Simulation summary

a free-standing (111) slab of polar orthorhombic (Pca21) HfO2 with 3 cation layers (polar c axis, 4 O replaced by 2 F apiece on each surface per 45 Å² cell, faces labeled by the as-cut polarization) was studied in one-shot HSE06 on r2SCAN+rVV10 orbitals and geometries (remark: not checked against measurements), where its energy of the crystal that it was cut from relative to the bulk monoclinic (P21/c) phase equals 71.9 meV per cation.